beta-thallium indium sulfide; derived from a search for surface states (r2SCAN+rVV10); bulk bandgap retention at the surface with a semilocal functional 100 %
chalcopyrite zinc silicon diarsenide (I-42d); derived from a search for surface states (r2SCAN) (remark: may differ on a face or cut of like energy); bulk bandgap retention at the surface with a semilocal functional 47 %
tetragonal MgGa2Te4 (I-4); derived from a search for surface states (r2SCAN); bulk bandgap retention at the surface with a semilocal functional 68 %
triclinic InGaAl2Te6 (P1); derived from a search for surface states (r2SCAN); bulk bandgap retention at the surface with a semilocal functional 88 %